DFT results

formula  symmetry  case  functional  remark  result
2H-vanadium(IV) sulfide  P63/mmc  atomically thin sheet, 2 layers  DFT (LDA)  doubtful  work function 6.23 eV
Hf4GeC2Bi(11-20) surface  P-6m2  6.7 Å film  HISS  -  calculated band gap 0.00 eV
Sc2Rh5P2  P4/mmm  Rh(i)[0] defect, 36-atom cell  DFT-PBEsol  -  density of states within about 0.4 eV of the Fermi level 0.456 states/eV per atom
MgNiSn2  Cmmm  (100) surface, 4.6 Å film  DFT (r2SCAN)  -  work function 4.17 eV
Au2AgZn4  R-3m  (10-11) surface, 3.7 Å film  hybrid DFT (HSE06)  -  work function 3.74 eV
Ti6PdSb  Pm-3  -  hybrid DFT (HSE06)  -  formation energy -0.40 eV/atom
BaSc2Se4O12  P-1  Sc(i)[0] defect, 38-atom cell  hybrid DFT (HSE06)  doubtful  calculated widest gap near the Fermi level 1.331 eV
ordered Sc0.25Ga0.25Al0.5N  Cmmm  -  mBJ  -  calculated widest gap near the Fermi level 3.113 eV; calculated gap between filled and empty levels 3.113 eV
L12 MnNi3(311) surface  -  6.3 Å film  hybrid DFT (HSE06)  -  density of states within about 0.2 eV of the Fermi level 0.233 states/eV per atom; spin polarisation near the Fermi level -28.91 %; largest spin moment on one atom 4.197 μB
Co6Ga5Ge(010) surface  Cmmm  18.1 Å film  DFT-PBEsol  -  surface energy 1.47 J/m2
ordered ZnAl1.5Ga0.5Se4  R-3m  -  DFT (r2SCAN)  -  volume 21.4 Å³/atom
PtCoO2  R-3m  Ag(Pt) defect, 25% Ag  DFT (r2SCAN)  -  density of states within about 0.4 eV of the Fermi level 0.189 states/eV per atom
Ca3Ag2Al9  C2/m  N(i)[0] defect, 28-atom cell  PBEsol+D3(BJ)  -  density of states within about 0.4 eV of the Fermi level 0.277 states/eV per atom
TiW7  P4/mmm  neutral Ti vacancy, 32-atom cell  DFT (r2SCAN)  -  density of states within about 0.4 eV of the Fermi level 0.524 states/eV per atom
MoAl4(001) surface  I4/m  10.5 Å film  hybrid DFT (HSE06)  -  density of states within about 0.2 eV of the Fermi level 0.275 states/eV per atom
BaY3Ru(10-10) surface  P63/mmc  20.2 Å film  DFT-PBEsol  -  surface energy 0.63 J/m2
CaPtPdGa2  P4/nmm  (100) surface, 6.1 Å film  hybrid DFT (HSE06)  -  calculated band gap 0.00 eV
In3N2As  Cm  -  r2SCAN+D4  -  density of states within about 0.4 eV of the Fermi level 0.068 states/eV per atom
PtAuAl2  P21/c  -  PET-OMat-S (machine-learned potential)  -  volume 16.8 Å³/atom
FeIr4  C2/m  -  optPBE-vdW  -  density of states within about 0.4 eV of the Fermi level 1.000 states/eV per atom; largest spin moment on one atom 2.481 μB
CaCu2Zn2(100) surface  I4/mmm  8.2 Å film  DFT-PBEsol  -  surface energy 1.05 J/m2
YLu5Ru4Ni2  I4/mmm  -  hybrid DFT (HSE06)  -  density of states within about 0.4 eV of the Fermi level 0.364 states/eV per atom; energy of mixing from Y3Ru2Ni and Lu3Ru2Ni in the P4/mmm structure 2.978 meV/atom
TiCrCo2  P4/mmm  Co(Cr)[0] defect, 32-atom cell  DFT (r2SCAN)  doubtful  density of states within about 0.4 eV of the Fermi level 0.493 states/eV per atom; spin polarisation near the Fermi level 42.38 %; net spin moment of the cell 33.06 μB; largest spin moment on one atom 2.550 μB
Si4C3Sn  R3m  V(Si)[0] defect (next to 1 C), 32-atom cell  DFT-PBEsol  -  density of states within about 0.4 eV of the Fermi level 0.126 states/eV per atom